Simulation summary

| compound | space group | experimental value | functional | remark | formation energy from the elements [eV atom⁻¹] |
|---|---|---|---|---|---|
| Al3Ta2Hf2 | No. 191 | - | r²SCAN | - | -0.26 |
| D022 Ni3Mo | - | - | SevenNet-0 (machine-learned potential) | - | -0.15 |
| NiTiSi | No. 12 | - | SevenNet-0 (machine-learned potential) | - | -0.78 |
| AuPdCuMg | No. 47 | - | LDA | - | -0.48 |
| Ru2Nb2VTa3 | No. 69 | - | r²SCAN | - | -0.27 |
| BAlIn2N3P | No. 38 | - | r2SCAN+rVV10 | - | -0.43 |
| Ge2AsPSe2 | No. 2 | - | r2SCAN+D3(BJ) | - | -0.12 |
| chalcopyrite copper gallium selenide | - | formation enthalpy = -316.6 kJ/mol | PET-OMat-S (machine-learned potential) | - | -0.47 |
| Rb2NaIrCl6 | I4/m | - | HSE06 | - | -1.52 |
| SnInPd | No. 65 | - | optB86b-vdW | doubtful: it includes the strain energy of another functional's geometry | -0.34 |
| BaNaTeF | No. 129 | - | PBEsol | - | -2.25 |
| Sn2AlCuO6 | No. 146 | - | OFR2 | - | -1.72 |
| Sn3BaTe4 | No. 221 | - | r²SCAN | - | -0.64 |
| Na3SeO4H | P-43m | - | r2SCAN+D4 | - | -1.23 |
| Cd2SiGePAs3 | P1 | - | LDA | doubtful: it includes the strain energy of another functional's geometry | -0.08 |
| InSbCl6 | No. 149 | - | vdW-DF-cx | - | -1.20 |
| Al3YN4 | No. 25 | - | RPA@r2SCAN | - | -1.44 |
| NbCu | Pmmn | - | PET-MAD-S 1.6 (machine-learned potential) | doubtful: it relaxed to a cell whose proportions differ from the given one's by over 8% | 0.09 |
| Al2B4As3Sb3 | No. 156 | - | PBEsol | - | 0.13 |
| IrPtAl2 | Fm-3m | - | r²SCAN | - | -0.94 |
| GaAl4As4Bi | No. 119 | - | r²SCAN | - | -0.43 |
| Ba2Ga2Al2Se3S5 | P1 | - | PBEsol | - | -1.30 |
| Sn3AgAu4 | No. 25 | - | HSE06 | - | -0.07 |
| ScZn2LiSe4 | No. 121 | - | r²SCAN | - | -1.22 |
| ZrBaSi2O7 | No. 5 | - | r²SCAN | - | -3.27 |
| Co6ZnGaSi4 | P6/mmm | - | HSE06 | doubtful: the cells may be in different spin or electronic states, so their differences needn't come from the stated change | -0.18 |
| AlNb4GeC2 | No. 187 | - | LDA | doubtful: it includes the strain energy of another functional's geometry | -0.60 |
| In3Sc5N8 | No. 47 | - | AM05 | doubtful: it includes the strain energy of another functional's geometry | -1.32 |
| SnCdAu2Te4 | No. 121 | - | LAK | doubtful: it includes the strain energy of another functional's geometry | -0.25 |
| WSnS4 | No. 187 | - | LDA | doubtful: it includes the strain energy of another functional's geometry | -0.52 |
| BaNa2P2 | No. 139 | - | WC | - | -0.63 |
| Sn2O3 (ditin trioxide) | No. 148 | - | r²SCAN | doubtful: it includes the strain energy of another functional's geometry | -1.65 |